First-principles data

Q: What does r2SCAN+SOC give for Bi_Ge (site 3 of 3) in Sr2PtCu3Ge4 (space group C222, no. 21) (1 out of 12)?
A: The density of states within about 0.4 eV of the Fermi level is 0.398 states/eV per atom.

Q: What does TASK give for Ga7Te10 (space group R32, no. 155)?
A: The calculated widest gap near the Fermi level is 1.642 eV and the calculated gap between filled and empty levels is 1.642 eV.

Task: estimate the MVS result for Mn substituting for Ni (next to 12 Ni) in Ni7Sn (space group Fm-3m) (1 in 28).
Answer: density of states within about 0.4 eV of the Fermi level 1.051 states/eV per atom, spin polarisation near the Fermi level -67.08 % and largest spin moment on one atom 3.632 μB

Task: estimate the r²SCAN result for MgPtPdGe (space group F-43m, no. 216).
Answer: volume 15.3 Å³ per atom

Q: What does r²SCAN give for Sn_Y (site 1 of 2) in cubic yttrium sesquioxide (space group Ia-3, no. 206) (1 out of 16)?
A: The net spin moment of the cell is 1 μB and the largest spin moment on one atom is 0.238 μB.

Task: estimate the WC result for Cd_Te^{0} (next to 4 Cd and 2 Sn) in CdSn4Te5 (space group I4/mmm, no. 139) (vs. pure elements, 50 atoms/cell) (remark: doubtful: it includes the strain energy of another functional's geometry).
Answer: defect formation energy 1.81 eV

Task: estimate the PET-OMat-S (machine-learned potential) result for Re substituting for Mn in MgMnAu2 (space group P4/mmm) (1 in 8).
Answer: substitution energy 2.49 eV

Q: What does r²SCAN give for Ge_Al (site 2 of 2) in ordered Ga0.5Al0.5P0.125As0.875 (space group R3, no. 146) (1 out of 8) (remark: doubtful)?
A: The net spin moment of the cell is 0.926 μB.

Task: estimate the HISS result for a nanosheet of RhBr3 (rhodium bromide) (space group C2/m, no. 12) (thickness of 2 layers).
Answer: ionization potential 7.70 eV

Task: estimate the HSE06+D3 result for a sheet of BiIn2Sb3Te9 (space group Cm) (1 layer).
Answer: ionization potential 5.24 eV

Q: What does BEEF-vdW give for v_Cu^{0} (6-fold site) in LaCu7O12 (space group Im-3, no. 204) (40-atom simulation cell)?
A: The density of states within about 0.4 eV of the Fermi level is 0.543 states/eV per atom.

Task: estimate the GGA-PBEsol result for a neutral O interstitial in AgNiTe2 (space group R-3m) (28-atom cell) (remark: doubtful: the cell isn't fully relaxed).
Answer: density of states within about 0.4 eV of the Fermi level 0.516 states/eV per atom